Computed values

Task: estimate the HSE06 ΔSCF on r2SCAN geometries result for an In atom (neighbours O at 2.11, 2.14, 2.15, 2.19 and 2.23 Å; nearest metal Zn at 3.05 Å; 1.65 Å from the defect) at an O vacancy (charge +2; the missing O was bonded to 2 In and 2 Zn; nearest metals In at 1.6 Å, Zn at 2.8 Å, In at 2.8 Å, Zn at 3.2 Å and Zn at 3.2 Å) in amorphous In-Zn oxide (In:Zn = 1:3) (remark: not checked against measurements; a learned potential made the glass; includes a lasting rearrangement of the glass; without the cell's charged background, about 0.2 eV higher per unit of positive charge).
Answer: E$_{B}$(In 3d) − ⟨E$_{B}$(In 3d, defect-free film)⟩ 0.65 eV

Task: estimate the LAK on r2SCAN geometries result for an O atom (bonded to 3 In at 1.97 to 2.12 Å) in amorphous In$_{2}$O$_{3}$ (a-In$_{2}$O$_{3}$) (no defects, quench #4) (remark: such values missed their lab check; a learned potential made the glass).
Answer: ¹⁷O quadrupolar coupling constant C_Q 4.79 MHz

Task: estimate the HSE06 on r2SCAN geometries result for an O atom (bonded to 2 In, 1 Ga and 1 Zn; 3.70 Å from the defect) at interstitial H (charge -1; as H on metal; nearest metals Zn at 1.7 Å, Zn at 1.8 Å, In at 2.2 Å, Zn at 2.5 Å and In at 3.2 Å) in amorphous InGaZnO$_{4}$ (a-InGaZnO$_{4}$) (remark: such values missed their lab check; a learned potential made the glass; usually not the lowest form at this charge).
Answer: ¹⁷O quadrupolar coupling constant C_Q -2.80 MHz

Q: What does ωB97M(2) with measured sublimation enthalpies and rev-vdW-DF2's formation energy of the solid give for the gas-to-solid reaction forming one NbSi$_{2}$(s) from NbBr$_{5}$(g) and 13/2 SiH$_{3}$Cl(g), with 5/4 SiBr$_{4}$(g), 13/4 SiH$_{2}$Cl$_{2}$(g) and 13/2 H$_{2}$(g) as by-products (remark: the same calculation in ωB97M-V missed its lab check)?
A: The change in enthalpy on reaction, ΔH, at 298 K is -3.17 eV.

Q: What does DFT (LDA) give for NaCl-type GaN with Sc substituting 41.7% of the cations (relaxed lattice parameters and positions (zero stress), one Ga$_{28}$Sc$_{20}$N$_{48}$ SQS, no configurational averaging) (remark: the same calculation in r2SCAN+rVV10 missed its lab check)?
A: The total energy relative to the wurtzite structure is 160.5 meV per formula unit.

Task: estimate the HSE06 on r2SCAN geometries result for an O vacancy holding one H (charge 0; as H on metal; the missing O was bonded to 3 Ga; nearest metals Ga at 1.8 Å, Ga at 1.8 Å, Ga at 2.0 Å, Ga at 3.5 Å and Zn at 3.5 Å) in a-In–Ga–Zn–O with cation ratio In:Ga:Zn = 1:3:2 (remark: not checked against measurements; a learned potential made the glass; it may ionize in a larger cell; this form is never the stable one in HSE06).
Answer: standard deviation of the full EPR spectrum due to In, Ga and H hyperfine splittings 78.1 mT, rms EPR linewidth ΔB$_{rms}$ (whole pattern, In, Ga and H hyperfine structure, top-contributing nucleus left out) 48.2 mT and spin PR (fraction of the ~170-atom supercell) 0.049

Task: estimate the r2SCAN+rVV10 result for the removal of one surface atom as AlCl(g) on Cl-covered Al(111) at a coverage of 1.2 Cl atoms/nm², starting from the clean surface (0.83 nm² surface cell) (remark: not checked against measurements; an upper bound).
Answer: lowest-energy removal cost among the sites examined, any ligands taken off the surface 2.70 eV

Q: What does r2SCAN+rVV10 on rev-vdW-DF2 geometries give for an ordered monolayer of the phosphonic acid C12H24F3O3P (R-PO(OH)2 → RPO3H* + H*, R = 12,12,12-trifluorododecyl, H* on a surface anion) on bare (0001) surface of α-Al$_{2}$O$_{3}$ (remark: not checked against measurements; a small difference, which magnifies errors; at one density or more, protons moved, so the layer isn't quite the equation's product; at one density or more, includes a rearrangement of the surface)?
A: The differential reaction energy per molecule from 2.56 to 3.41 molecules/nm² (negative = favorable) is -2.7 eV.